DFT results

formula  method  remark  result
H-transfer step from adsorbed H2O to the Co(0001) surface, H2O* → OH* + H*  optB88-vdW//rev-vdW-DF2  the same calculation in rev-vdW-DF2 missed its lab check  activation barrier relative to the adsorbed reactant 0.94 eV; apparent activation energy relative to the gas-phase reactant 0.49 eV
H-transfer step from adsorbed Ir(CH2CHCH2)(CO)3 to the Ir(111) surface, Ir(CH2CHCH2)(CO)3* → Ir(CH2CCH2)(CO)3* + H*  RPBE//rev-vdW-DF2  a bond is so stretched that an adsorbate may be little more than its pieces; a ligand is bound by another atom than usual; the barrier may be far too high, as the path may not begin at the reactant's lowest pose; it probably has a faster way to split  activation barrier relative to the adsorbed reactant 0.52 eV